rubidium niobium sulfide (RbNbS2) (P-6m2) by RPA@r2SCAN → enthalpy of formation -1.4 eV per atom
cesium sodium lithium arsenide (CsNaLiAs) (R3m) by r2SCAN meta-GGA → enthalpy of formation -0.6 eV per atom
NiAg4Al5 intermetallic (P4/mmm) by PET-OMat-S (machine-learned potential) → enthalpy of formation -0.1 eV per atom
Pd1 S4 Se2 Ta2 (C2/m) by r2SCAN meta-GGA (remark: doubtful: it includes the strain energy of another functional's geometry) → enthalpy of formation -0.9 eV per atom